DFT results

- BeSiAs2 [No. 112]: a fit to the RPA's screening (on r²SCAN's bands) range-separation parameter 1.24 Å⁻¹
- chalcopyrite ZnGeSb2 [I-42d]: a fit to the RPA's screening (on r²SCAN's bands) range-separation parameter 1.15 Å⁻¹
- Ga3AsS3 [No. 160]: a fit to the RPA's screening (on r²SCAN's bands) range-separation parameter 1.25 Å⁻¹
- In2Al3BiSb4 [R3m]: a fit to the RPA's screening (on r²SCAN's bands) range-separation parameter 1.12 Å⁻¹
- MgZnAl4S8 [No. 216]: a fit to the RPA's screening (on r²SCAN's bands) range-separation parameter 1.29 Å⁻¹
- HgAsP [No. 160]: a fit to the RPA's screening (on r²SCAN's bands) range-separation parameter 1.21 Å⁻¹
- ZnGa4ON4 [No. 160]: a fit to the RPA's screening (on r²SCAN's bands) range-separation parameter 1.41 Å⁻¹
- Sr7Al6HfO18 [No. 148]: a fit to the RPA's screening (on r²SCAN's bands) range-separation parameter 1.38 Å⁻¹